Formula  Space group  Case  Method  Remark  Result
•O=Al2 center near the interface of a-Al2O3 with single-layer MoS2  -  1.6 Å into the amorphous Al2O3 from interface 1, total charge 0, reaction: O-H + H′2 → O-H′ + HH′  r2SCAN+rVV10  one path at one site in one model; an end point may not be fully relaxed; more than one step, with one saddle converged; not checked against measurements  reverse activation energy 1.52 eV
non-crystalline In-Zn oxide of metal composition In:Zn = 2:1  -  In atom (bonded to 5 O at 2.07 to 2.18 Å), melt-quench model no. 3, without defects  r2SCAN with semicore states  such values missed their lab check, which had only other elements; a learned potential made the glass; the sign means little, as η is near 1  ¹¹⁵In C_Q 261 MHz
clean Al(111)  -  surface Al atom (bonded to 9 Al, and to C of the adsorbate; level with the adsorbate-free surface's top heavy atom) beside the adsorbed product of the step Ni(CO)4 → Ni(CO)3* + CO*, θ = 0.91 nm⁻²  r2SCAN+rVV10  the product may have lower forms  length of the shortest aluminum–aluminum bond 2.81 Å; largest bond length d(Al–Al) 2.86 Å; d(Al–C_ads) 2.01 Å
m-ZrO2  -  defect pair of fluorine incorporated on the oxygen sublattice and niobium incorporated on the zirconium sublattice, charge 0, spin 1, on the O site with 3 Zr at a mean 2.09 Å, about C1 symmetry, nucleus: O with 3 Zr at 2.13 to 2.25 Å and 1 Nb at 2.20 Å, 2.2 Å from the atom with the most spin  r2SCAN on HSE06 geometries  in a test radical the isotropic part was over 25% off the all-electron value  ¹⁷O isotropic hyperfine coupling constant -2.44 MHz; A_dip(¹⁷O) (A∥ = A_iso + 2A_dip) -2.37 MHz
non-crystalline In-Ga oxide of metal composition In:Ga = 1:2  -  In atom (bonded to 5 O; 3.35 Å from the defect) at interstitial H (charge +1; as a hydroxyl; nearest metals Ga at 2.4 Å, In at 2.6 Å, In at 2.7 Å, In at 2.9 Å and Ga at 3.1 Å)  LAK on r2SCAN geometries  such values missed their lab check, which had only other elements; a learned potential made the glass  ¹¹⁵In C_Q 349 MHz
monoclinic HfO2  -  defect pair of carbon incorporated on the oxygen sublattice and titanium incorporated on the hafnium sublattice, charge +1, spin 1/2, on the O site with 3 Hf at a mean 2.08 Å, about C1 symmetry, nucleus: Hf with 6 O at 2.04 to 2.24 Å and 1 C at 2.36 Å, 2.36 Å from the atom with the most spin  DD-PBE0 on HSE06 geometries  hardly checked against measurements for such a metal; this charge is never the stable one; the isotropic part lacks core polarization  ¹⁷⁷Hf Fermi contact hyperfine interaction 14.0 MHz; axial part (A∥ − A_iso)/2 of the ¹⁷⁷Hf hyperfine tensor 2.09 MHz
HfZrO4  Pc  N on O's site next to Sr on Hf's site, polar orthorhombic phase, Hf and Zr in alternate (001) planes, charge 0, spin 1/2, on the O site with 2 Hf and 1 Zr at a mean 2.11 Å, about C1 symmetry, nucleus: Zr with 6 O at 1.99 to 2.26 Å and 1 N at 2.19 Å, 2.19 Å from the atom with the most spin  DFT-HSE06  the isotropic part is numerically unsure by about 3 MHz; the isotropic part lacks core polarization  a_iso(⁹¹Zr) 8.62 MHz
single Pt adatom on Cl-terminated Si(111) (one Cl per surface Si atom)  -  -  r2SCAN+rVV10  this method missed its lab check on metal adatoms; the adatom is metastable, as it's lower once it enters or rearranges the surface; it lies within the top layers, so is no ordinary adatom  adsorption energy relative to the free atom (negative = bound) -4.919 eV
Nb at the Ir(111)/TiN(111) coincidence interface with Ti-terminated TiN  -  site of lowest segregation energy, one solute atom per 1.02 nm², near-coincidence match of 16:13 surface cells, in-plane rotation 13.9°, misfit accommodated by straining TiN 0.8% and 0.8%  DFT-r2SCAN  an idealized interface, with no sites tried inside the TiN  nearest Ir neighbor distance of the Nb solute 2.70 Å; q_Bader of the Nb solute 1.62 e; Hirshfeld magnetic moment of the Nb solute 0.00 Bohr magnetons; Voronoi volume of the Nb solute 14.5 Å³
amorphous oxide with a metal composition of In:Ga:Zn = 5:1:3  -  Ga atom (bonded to 4 O; 3.85 Å from the defect) at an O vacancy holding one H (charge +1; as H on metal; the missing O was bonded to 4 In; nearest metals In at 2.0 Å, In at 2.0 Å, In at 2.3 Å, In at 3.6 Å and In at 3.6 Å)  DFT-r2SCAN  such values missed their lab check; a learned potential made the glass; the sign means little, as η is near 1  C_Q (e²qQ/h) of ⁷¹Ga -20.5 MHz; EFG asymmetry parameter η 0.91
RuH2(PF3)2* dissociation into RuH2(PF3)* and PF3* on the Al/Ru-terminated RuAl(110) surface  -  -  harmonic transition-state theory on optB88-vdW//rev-vdW-DF2  the same calculation in rev-vdW-DF2 missed its lab check on barriers; a bond is so stretched that an adsorbate may be little more than its pieces; a ligand is bound by another atom than usual  log10 of the forward rate coefficient in s⁻¹ at 200 °C 12.3; log10 of the forward rate coefficient in s⁻¹ at 300 °C 12.4; log10 of the forward rate coefficient in s⁻¹ at 400 °C 12.4
Cl diffusion along the Σ27 (115)[1-10] symmetric tilt grain boundary in fcc Cu  -  -  DFT-r2SCAN  this method missed its lab check  segregation energy from the energetically most favorable site in bulk copper (negative if exothermic) -0.52 eV
amorphous oxide with a metal composition of In:Ga:Zn = 1:2:1  -  O atom (neighbours Ga at 1.78 Å (which has 4 O), Ga at 1.80 Å (4 O); 3.77 Å from the defect) at an O vacancy (charge 0; the missing O was bonded to 1 In and 2 Ga; nearest metals Ga at 1.4 Å, Ga at 1.5 Å, In at 3.3 Å, In at 3.4 Å and Ga at 3.5 Å)  DFT-r2SCAN  such values missed their lab check; a learned potential made the glass; includes a lasting rearrangement of the glass  C_Q (e²qQ/h) of ¹⁷O -7.43 MHz; EFG asymmetry parameter η 0.24
wurtzite-type GaN with magnesium substituted on 37.5% and molybdenum on 12.5% of the cation sites  -  no applied stress, one SQS realization with cell contents Ga24Mg18Mo6N48, uniformly poled (one domain)  DFT-HSE06  the same calculation in r2SCAN+rVV10 missed its lab check  piezoelectric tensor component d33 8.8 pm/V; piezoelectric tensor component d31 -2.8 pm/V; piezoelectric tensor component d15 -2.9 pm/V; piezoelectric strain coefficient d33,f of a laterally clamped film, along c 6.40 pm/V
the reaction Ir(C2H4)2(Cp)* → Ir(C2H4)(Cp)* + C2H4* on Ir(211) precovered with 7.7 CO per nm²  -  1.82 nm² cell  r2SCAN+rVV10//rev-vdW-DF2  the same calculation in rev-vdW-DF2 missed its lab check on clean surfaces' barriers; the clean surface was searched harder than the layer; it binds differently on the clean surface; the clean surface's value is doubtful  ΔEa,app (covered − clean), with gas-phase reference states 3.11 eV
HfN  Fm-3m  bismuth diffusion via vacancies, substitutional on the N site, paired with V_N  optB86b-vdW on r2SCAN geometries  not checked against measurements  solute–vacancy binding energy (positive = attractive) 0.44 eV
dissociation of adsorbed Si3H8 into SiH3SiH2SiH2* and H* on Si-terminated NiSi2(111) bearing 7.8 CO per nm²  -  simulation cell of 1.15 nm² in the surface plane  RPBE//rev-vdW-DF2  the surface itself rearranges; the layer rearranges into a lower form than its reference; an adsorbed state may be short-lived; the layer has a lower arrangement that the search missed; counts from the reactant's rearranged layer; the top may be too high, as its layer is in a higher form than the reactant's; the layer is metastable; the reactant is unbound in this method, so this means little  activation barrier relative to the adsorbed reactant 1.25 eV
c-BN  -  magnesium incorporated on the boron sublattice, defect charge +1, total spin 1, approximate point group C3v  DFT-HSE06  probably depends on the cell's size  total spin population on the B atoms -0.04 electrons; total spin population on the Mg atoms 0.04 electrons; total spin population on the N atoms 2.00 electrons
Ta2N  P-31m  carbon interstitial, most stable site, C replaces N and kicks it off its lattice site, C bonded to 6 Ta, displaced N off-lattice  DFT-r2SCAN  rough, from a coarse k-mesh  trace of the relaxation volume tensor 4.1 Å³
non-crystalline Ga-Zn oxide of metal composition Ga:Zn = 1:2  -  mean spectrum of 8 random O atoms, defect-free quenched configuration #6, spectral broadening 1 eV, measured ZnO peak used as the energy calibration standard  LAK with a full core hole on r2SCAN geometries  not checked against measurements; a learned potential made the glass  X-ray absorption cross section at the single peak of the oxygen K edge 1.09 Mb
W  Pm-3n  beryllium diffusion via vacancies, substitutional on the W site, paired with V_W  DFT-r2SCAN  -  Bader atomic charge of beryllium in the transition-state configuration 1.35 e; local magnetic moment on Be in the transition state 0 Bohr magnetons; V_rel (saddle point) -11.9 Å³; d_min(Be-W) at the TS 2.46 Å
hydroxylated cubic bixbyite In2O3(111) (3.4 bridging OH/nm²)  -  F atom (bonded to In of the surface; accepting 2 H bonds from O) of reacted HF (split into F (on In) and H (on O)), θ = 0.56 nm⁻²  PBEsol ΔSCF on r2SCAN+rVV10 geometries  its lab check passed, but had no case like this; other products may be lower  F 1s BE (vs. E_vac of the adsorbate-free surface, one-point calibration to experiment) 687.86 eV
interstitial Y in OH-containing a-SiO2 at one OH group per six Si  -  q = 0, average of the lowest-energy sites of the cells  HSE06 on r2SCAN geometries  not checked against measurements; the glass is a bond-switching model  E_sol (ref. free Y atom) -5.09 eV
TiAl  P4/mmm  L1_0, shear on (111) along [11-2] with the remaining stress components relaxed to zero  DFT-r2SCAN  run without spin, though a magnetic state lies lower at the highest stress; past the first instability in r2SCAN  min. Ti-Ti distance at max. stress (neighbors defined at zero strain) 2.87 Å; largest separation of initially neighboring titanium atoms at the highest stress reached 3.10 Å; min. Al-Al distance at max. stress (neighbors defined at zero strain) 2.87 Å; largest separation of initially neighboring aluminum atoms at the highest stress reached 3.10 Å; shortest Ti–Al bond length at peak stress among bonds present in the unstrained crystal 2.77 Å; maximum Ti–Al bond length at peak stress (bonds as defined in the unstrained crystal) 2.78 Å